r²SCAN run on tetragonal Lu2RuAl (space group No. 123) finished: incompressibility = 97 GPa
GGA-PBEsol run on MgSc2O4 (space group Fd-3m) finished: cell volume per atom = 11.8 Å³ per atom
the study of adsorption in HSE06 (starting from r2SCAN's structures) run on monoclinic KMnS2 (space group No. 15), (010) surface plane, slab: large finished: hydrogen adsorption energy calculated with the HSE06 hybrid functional = -0.32 eV
a fit to the RPA's screening (on r2SCAN's bands) run on pseudocubic CdIn2Se4 finished: inverse screening radius = 1.18 Å⁻¹
HSE run on trigonal Li2HoYTe4 (space group No. 156) (remark: 4f levels left out) finished: theoretical lowest direct bandgap = 2.91 eV, theoretical SOC-corrected band gap = 1.69 eV
r²SCAN run on Cs2AgVS4 (space group Fddd), (011) surface finished: surface energy per unit area = 0.08 J m⁻²
r²SCAN run on Ta3SiC (space group Cmcm), (130) surface finished: WF = 4.29 eV
r2SCAN+rVV10 run on hexagonal KMo3Te3 (space group No. 176) finished: area-averaged γ of the equilibrium crystal shape (ECS) = 0.38 J m⁻², Wulff shape flatness = 1, elongation of the equilibrium crystal habit = 3.44, Wulff crystal sphericity = 0.78, formation energy of a 5 nm nanoparticle = -0.478 eV atom⁻¹
r2SCAN+rVV10 run on Rb3LuF6 (space group Ia-3) finished: density ρ = 4.19 g/cc, cohesive energy of the solid = 4.77 eV atom⁻¹
r2SCAN+rVV10 run on orthorhombic Ba5NiBi2 (space group No. 58) finished: cell volume per atom = 41.6 Å³ per atom
r²SCAN run on Ca2MoO4 (space group Pbca), no spin finished: density ρ = 4.43 g/cc, cohesive energy of the solid = 5.73 eV atom⁻¹, density of states at the Fermi level = 0.376 per eV per atom
r²SCAN run on hexagonal BaMgGeO4 (space group No. 173) finished: formation energy from the elements = -2.62 eV atom⁻¹
r²SCAN run on monoclinic Cu2HgSnSe3S (space group No. 8), neutral vacant Cu site (Va_Cu) finished: total magnetic moment difference (cell with one vacancy minus perfect cell) = 0.00 μB
r²SCAN run on monoclinic ZnInGaO4 (space group No. 10) finished: formation energy from the elements = -1.85 eV atom⁻¹
r2SCAN+U run on Rh2O3(II)-type Fe2O3 finished: incompressibility = 215 GPa; vs experimental value: Fe2O3 (corundum, R-3c): bulk modulus 206.6 GPa
r²SCAN run on Mg3Ga2Se6 (space group C2) finished: cell volume per atom = 26.0 Å³ per atom
r²SCAN run on Ba3Ag(PF6)8 (space group Fmm2) (remark: the magnetic order is undecided) finished: net magnetization = 0.02 μ_B/atom
a search for surface states (r2SCAN) run on zinc-blende AlP (space group F-43m) finished: theoretical total in-gap energy width of surface states = 0.41 eV, theoretical band gap narrowing due to occupied surface states = 0.00 eV, theoretical energy depth to which empty surface states extend into the bandgap = 0.41 eV
r2SCAN+rVV10 run on chalcopyrite AgAlS2 finished: density ρ = 3.94 g/cc, energy relative to the most stable decomposition products = -61 meV per atom, cohesive energy of the solid = 4.17 eV atom⁻¹; vs experimental value: density 3.94 g/cm³ (chalcopyrite)
r²SCAN run on tetragonal Cs2BaF4 (space group No. 139) finished: theoretical VBM–CBM gap = 5.84 eV
r²SCAN run on orthorhombic MgNi2H3 (space group No. 64) finished: density ρ = 5.29 g/cc, energy relative to the most stable decomposition products = -23 meV per atom, cohesive energy of the solid = 3.20 eV atom⁻¹, density of states at the Fermi level = 0.19 per eV per atom
evGW0 run on orthorhombic GaAl2P3 (space group No. 36) finished: theoretical VBM–CBM gap = 2.80 eV
r²SCAN run on orthorhombic Pt27Cu5 (space group No. 65) finished: incompressibility = 258 GPa
r²SCAN run on trigonal Ir3ZnGa2 (space group No. 164) finished: elastic shear modulus = 106 GPa, elastic modulus (E) = 277 GPa
HSE run on NaPtGa2 (space group P-3m1) finished: theoretical VBM–CBM gap = 0.00 eV
r2SCAN+rVV10 run on Ba2La2Bi3 (space group P1) finished: density ρ = 7.37 g/cc, energy relative to the most stable decomposition products = 41 meV per atom, cohesive energy of the solid = 4.11 eV atom⁻¹, density of states at the Fermi level = 0.44 per eV per atom
r²SCAN run on NaSr3SiS3 (space group I-43m), neutral S vacancy, S-rich finished: formation energy = 5.09 eV
r²SCAN run on Hf2Sb (space group C2/m) finished: incompressibility = 113 GPa
r2SCAN+U, with faces that a learned potential relaxed and DFT didn't run on orthorhombic Zn3FeO4 (space group No. 31) finished: 5 nm particle formation energy from slabs optimized with a machine learning potential rather than DFT = -1.501 eV atom⁻¹
r²SCAN run on Al2TiO5 (space group Pbam) finished: cell volume per atom = 11.5 Å³ per atom
r²SCAN run on triclinic LuBiSc2(BO3)4 (space group No. 1), (100) surface plane finished: surface energy per unit area = 0.84 J m⁻²
LDA run on tetragonal Ba3PbSn4O12 (space group No. 99) finished: formation energy from the elements = -2.33 eV atom⁻¹